Computed values

At the PBE level, ScTaFeCo (space group No. 99) shows an a of 3.076 Å and a c-axis lattice parameter of 6.304 Å.
According to SCAN, a Nb dopant on a Zr site (Nb_Zr) (site 1 of 2) in HfZr₃O₈ (space group No. 121) (on 1 of 6 sublattice sites) has a net μ_spin per cell of 1 Bohr magnetons and a maximum atom-resolved spin moment of 0.863 Bohr magnetons.
At the r2SCAN+D3(BJ) level, a Br dopant on a Se site (Br_Se) (site 1 of 4) in Pt₃TeSSe₄ (space group No. 8) (on 1 of 12 sublattice sites) shows an a of 12.35 Å, a unit-cell edge length b of 3.757 Å, a c-axis lattice parameter of 8.494 Å, an avg. dopant–NN distance (3 neighbors) of 2.705 Å and a ΔV/V (per-atom volumes) of 0.938 %.
According to HSE06, a nanosheet of In₂S₃ (space group No. 166) (thickness of 2 layers) has a calculated minimum direct energy gap of 1.999 eV. As measured, bulk In2S3 (β, I41/amd) has a smallest direct gap of 2.03 eV (300 K, optical).